pair of neutral Fe and Au atoms in vacuum, lowest electronic state found, the interaction energy over the bare nuclei's repulsion by scalar-relativistic r2SCAN (remark: not checked against measurements) => screening function (0.8 Å apart) 0.0116, screening function (0.9 Å apart) 0.00777, screening function (1 Å apart) 0.00530, screening function (1.1 Å apart) 0.00366, screening function (1.2 Å apart) 0.00255, screening function (1.3 Å apart) 0.00175
pair of neutral Cr and Kr atoms in vacuum, lowest electronic state found, the interaction energy over the bare nuclei's repulsion by scalar-relativistic r2SCAN (remark: not checked against measurements) => screening function (0.6 Å apart) 0.0398, screening function (0.7 Å apart) 0.0281, screening function (0.8 Å apart) 0.0199, screening function (0.9 Å apart) 0.0139, screening function (1 Å apart) 0.00994, screening function (1.1 Å apart) 0.00722
pair of neutral Cr and Bi atoms in vacuum, lowest electronic state found, the interaction energy over the bare nuclei's repulsion by scalar-relativistic r2SCAN (remark: not checked against measurements) => screening function (0.7 Å apart) 0.0195, screening function (0.8 Å apart) 0.0134, screening function (0.9 Å apart) 0.00957, screening function (1 Å apart) 0.00698
pair of neutral Ge and In atoms in vacuum, lowest electronic state found, the interaction energy over the bare nuclei's repulsion by scalar-relativistic r2SCAN (remark: not checked against measurements; the basis may hold a barely bound electron too tightly) => screening function (0.45 Å apart) 0.0643
an isolated pair of neutral Ca and Mn atoms, lowest electronic state found, the interaction energy over the bare nuclei's repulsion by scalar-relativistic r2SCAN (remark: not checked against measurements) => screening function (1.1 Å apart) 0.00627, screening function (1.2 Å apart) 0.00432, screening function (1.3 Å apart) 0.00295, screening function (1.4 Å apart) 0.00203, screening function (1.5 Å apart) 0.00138, screening function (1.6 Å apart) 0.000935
pair of neutral He and F atoms in vacuum, lowest electronic state found, the interaction energy over the bare nuclei's repulsion by scalar-relativistic r2SCAN (remark: not checked against measurements) => screening function (1.2 Å apart) 0.00989, screening function (1.3 Å apart) 0.00690, screening function (1.4 Å apart) 0.00476, screening function (1.5 Å apart) 0.00325, screening function (1.6 Å apart) 0.00218, screening function (1.8 Å apart) 0.000939
pair of neutral Rh and Ir atoms in vacuum, lowest electronic state found, the interaction energy over the bare nuclei's repulsion by scalar-relativistic r2SCAN (remark: not checked against measurements; lacks spin-orbit coupling, which matters here) => screening function (1.1 Å apart) 0.00325, screening function (1.2 Å apart) 0.00214, screening function (1.3 Å apart) 0.00138, screening function (1.4 Å apart) 0.000874, screening function (1.5 Å apart) 0.000520, screening function (1.6 Å apart) 0.000282
an isolated pair of neutral Tc and Os atoms, lowest electronic state found, the interaction energy over the bare nuclei's repulsion by scalar-relativistic r2SCAN (remark: not checked against measurements) => screening function (0.35 Å apart) 0.0808, screening function (0.4 Å apart) 0.0633, screening function (0.45 Å apart) 0.0495, screening function (0.5 Å apart) 0.0388, screening function (0.6 Å apart) 0.0250, screening function (0.7 Å apart) 0.0167
pair of neutral B and Zr atoms in vacuum, lowest electronic state found, the interaction energy over the bare nuclei's repulsion by scalar-relativistic r2SCAN (remark: not checked against measurements) => screening function (0.4 Å apart) 0.118, screening function (0.45 Å apart) 0.0959, screening function (0.5 Å apart) 0.0790, screening function (0.6 Å apart) 0.0554
pair of neutral O and Ag atoms in vacuum, lowest electronic state found, the interaction energy over the bare nuclei's repulsion by scalar-relativistic r2SCAN (remark: not checked against measurements) => screening function (1.8 Å apart) -0.000653
an isolated pair of neutral Ba and Hf atoms, lowest electronic state found, the interaction energy over the bare nuclei's repulsion by scalar-relativistic r2SCAN (remark: not checked against measurements) => screening function (0.4 Å apart) 0.0587, screening function (0.45 Å apart) 0.0455, screening function (0.5 Å apart) 0.0361, screening function (0.6 Å apart) 0.0236, screening function (0.7 Å apart) 0.0157, screening function (0.8 Å apart) 0.0106
pair of neutral S and Tc atoms in vacuum, lowest electronic state found, the interaction energy over the bare nuclei's repulsion by scalar-relativistic r2SCAN (remark: not checked against measurements; r2SCAN's free Tc atom has a configuration that isn't the lowest in CCSD(T)) => screening function (1.5 Å apart) 0.000969, screening function (1.6 Å apart) 0.000341, screening function (1.8 Å apart) -0.000525, screening function (2 Å apart) -0.000922
isolated neutral Hf–Hf atom pair, lowest electronic state found, the interaction energy over the bare nuclei's repulsion by scalar-relativistic r2SCAN (remark: not checked against measurements) => screening function (0.4 Å apart) 0.0528, screening function (0.45 Å apart) 0.0412, screening function (0.5 Å apart) 0.0324, screening function (0.6 Å apart) 0.0199, screening function (0.7 Å apart) 0.0124, screening function (0.8 Å apart) 0.00796
pair of neutral B and F atoms in vacuum, lowest electronic state found, the interaction energy over the bare nuclei's repulsion by scalar-relativistic r2SCAN (remark: not checked against measurements) => screening function (0.6 Å apart) 0.0642, screening function (0.7 Å apart) 0.0339, screening function (0.8 Å apart) 0.0138, screening function (0.9 Å apart) 0.00106, screening function (1 Å apart) -0.00688, screening function (1.1 Å apart) -0.0116
pair of neutral Ar and Sb atoms in vacuum, lowest electronic state found, the interaction energy over the bare nuclei's repulsion by scalar-relativistic r2SCAN (remark: not checked against measurements) => screening function (0.25 Å apart) 0.181, screening function (0.3 Å apart) 0.145, screening function (0.35 Å apart) 0.114, screening function (0.4 Å apart) 0.0915, screening function (0.45 Å apart) 0.0749, screening function (0.5 Å apart) 0.0624
an isolated pair of neutral Be and Bi atoms, lowest electronic state found, the interaction energy over the bare nuclei's repulsion by scalar-relativistic r2SCAN (remark: not checked against measurements) => screening function (0.45 Å apart) 0.0734, screening function (0.5 Å apart) 0.0611, screening function (0.6 Å apart) 0.0433, screening function (0.7 Å apart) 0.0305
pair of neutral V and Pt atoms in vacuum, lowest electronic state found, the interaction energy over the bare nuclei's repulsion by scalar-relativistic r2SCAN (remark: not checked against measurements; r2SCAN's free V atom has a configuration that isn't the lowest in CCSD(T); lacks spin-orbit coupling, which matters here) => screening function (1 Å apart) 0.00551, screening function (1.1 Å apart) 0.00366, screening function (1.2 Å apart) 0.00238, screening function (1.3 Å apart) 0.00148, screening function (1.4 Å apart) 0.000866, screening function (1.5 Å apart) 0.000446
an isolated pair of neutral Si and Kr atoms, lowest electronic state found, the interaction energy over the bare nuclei's repulsion by scalar-relativistic r2SCAN (remark: not checked against measurements) => screening function (1.8 Å apart) 0.00116, screening function (2 Å apart) 0.000566, screening function (2.2 Å apart) 0.000256, screening function (2.4 Å apart) 9.62e-05, screening function (2.6 Å apart) 1.71e-05, screening function (2.8 Å apart) -1.91e-05
pair of neutral V and Sb atoms in vacuum, lowest electronic state found, the interaction energy over the bare nuclei's repulsion by scalar-relativistic r2SCAN (remark: not checked against measurements; r2SCAN's free V atom has a configuration that isn't the lowest in CCSD(T)) => screening function (1.6 Å apart) 0.00120, screening function (1.8 Å apart) 0.000464, screening function (2 Å apart) 2.57e-05, screening function (2.2 Å apart) -0.000193, screening function (2.4 Å apart) -0.000291
pair of neutral Cs and Ir atoms in vacuum, lowest electronic state found, the interaction energy over the bare nuclei's repulsion by scalar-relativistic r2SCAN (remark: not checked against measurements; lacks spin-orbit coupling, which matters here) => screening function (1.2 Å apart) 0.00262, screening function (1.3 Å apart) 0.00179, screening function (1.4 Å apart) 0.00121, screening function (1.5 Å apart) 0.000802, screening function (1.6 Å apart) 0.000514, screening function (1.8 Å apart) 0.000173
pair of neutral Ge and Kr atoms in vacuum, lowest electronic state found, the interaction energy over the bare nuclei's repulsion by scalar-relativistic r2SCAN (remark: not checked against measurements) => screening function (1.2 Å apart) 0.00453, screening function (1.3 Å apart) 0.00333, screening function (1.4 Å apart) 0.00244, screening function (1.5 Å apart) 0.00178, screening function (1.6 Å apart) 0.00129, screening function (1.8 Å apart) 0.000665
pair of neutral Ne and Br atoms in vacuum, lowest electronic state found, the interaction energy over the bare nuclei's repulsion by scalar-relativistic r2SCAN (remark: not checked against measurements) => screening function (2.8 Å apart) 9.92e-06
pair of neutral O and S atoms in vacuum, lowest electronic state found, the interaction energy over the bare nuclei's repulsion by scalar-relativistic r2SCAN (remark: not checked against measurements) => screening function (0.1 Å apart) 0.521, screening function (0.125 Å apart) 0.457, screening function (0.15 Å apart) 0.406, screening function (0.2 Å apart) 0.324, screening function (0.25 Å apart) 0.258, screening function (0.3 Å apart) 0.205
an isolated pair of neutral Ca and La atoms, lowest electronic state found, the interaction energy over the bare nuclei's repulsion by scalar-relativistic r2SCAN (remark: not checked against measurements) => screening function (0.25 Å apart) 0.173, screening function (0.3 Å apart) 0.133, screening function (0.35 Å apart) 0.105, screening function (0.4 Å apart) 0.0845, screening function (0.45 Å apart) 0.0693, screening function (0.5 Å apart) 0.0570